crystal & space group & case & theory & remark & result & observed \\
\hline
Mo2 S3 Se5 W2 & No. 6 & (001) in-plane biaxial strain of +2.4% & MACE-MPA-0+D3(BJ) (machine-learned potential) & - & atomic volume 20.4 Å³ per atom & - \\
Co2 Cu7 P3 & No. 165 & - & DFT-PBE & - & unit-cell edge length a 6.606 Å; lattice constant c 7.961 Å & - \\
cubic LaAlO$_{3}$ & - & uniaxial strain ∥ [111]: -4.5% & SevenNet-l3i5 (machine-learned potential) & - & lowest Γ-point phonon frequency excluding acoustic modes (imaginary reported as negative) 117.5 cm^-1 & - \\
Fe1 Ga4 La2 Ni1 & No. 38 & (001) in-plane biaxial strain of +1.2% & DFT-PBE & - & near-Fermi-level density of states (DOS, window half-width ≈ 0.2 eV) 0.730 states/eV per atom; degree of spin polarisation around E$_{F}$ -4.70 %; highest spin moment of any atom 2.066 μB; strain energy per atom 2.191 meV/atom; average of the two in-plane principal stresses (tension taken as positive) 1.550 GPa & - \\
Ba2InTaO6 & P4/mmm & - & DFT-PBE & - & E$_{f}$ -2.61 eV/atom & - \\
β-quartz SiO$_{2}$ & - & (0001) in-plane biaxial strain of +1.6% & DFT-PBEsol & - & unit-cell edge length a 5.167 Å; lattice constant c 5.458 Å; crystallographic density D$_{x}$ 2.372 g/cm3; average nearest-neighbour interatomic distance 1.621 Å; shortest bond length from Si to its first coordination sphere 1.621 Å; maximum distance from Si to its first-shell neighbors 1.621 Å & unstrained SiO2 (high quartz, P6222): density 2.52 g/cm³ (theoretical density, high-temperature phase); unstrained SiO2 (β-quartz, P6222): a = 4.999, c = 5.459 Å \\
C2 In1 Nb1 & No. 186 & (11$\bar{2}$0) in-plane biaxial strain of -1.2% & DFT-PBEsol & doubtful & electron effective mass m* 0.73 m_0 & - \\
Ru2 Ta1 Ti1 & No. 123 & (100) in-plane biaxial strain of -1.5% & DFT-PBEsol & - & atomic volume 14.6 Å³ per atom & - \\
Cs2 Fe1 Ga1 S4 & No. 5 & (001) in-plane biaxial strain of +1.5% & DFT (LDA) & - & magnetization M 0.00 μ_B/atom & - \\
Ag1 Au4 Cu1 Sn6 & No. 156 & uniaxial strain ∥ [0001]: +1.5% & DFT-PBEsol & - & unit-cell edge length a 4.280 Å; lattice constant c 16.56 Å; crystallographic density D$_{x}$ 10.56 g/cm3; average nearest-neighbour interatomic distance 2.762 Å; shortest bond length from Au to its first coordination sphere 2.610 Å; maximum distance from Au to its first-shell neighbors 2.857 Å & - \\
La3 O6 Y1 & No. 8 & - & BLYP+D3(BJ)-ATM & - & E$_{f}$ -3.73 eV/atom & - \\
2H-SiC & P63mc & started as wurtzite & PET-OMAD-S (machine-learned potential) & - & energy relative to the R3m phase -725.5 meV/atom & - \\
Al3 C4 Ti2 & No. 194 & same cell size and shape as Hf$_{2}$Al$_{3}$C$_{4}$ & vdW-DF-cx & - & near-Fermi-level density of states (DOS, window half-width ≈ 0.4 eV) 0.186 states/eV per atom & - \\
Ta1 Zr1 & No. 221 & - & DFT-PBEsol & - & E$_{f}$ 0.20 eV/atom & - \\
Ca1 Sm1 & No. 166 & - & MACE-MPA-0 (machine-learned potential) & - & lowest Γ-point phonon frequency excluding acoustic modes (imaginary reported as negative) 52.90 cm^-1 & - \\
ordered GeS$_{0.5}$Te$_{0.5}$ & No. 8 & at a pressure of 2 GPa & DFT-PBEsol & - & atomic volume 22.0 Å³ per atom & - \\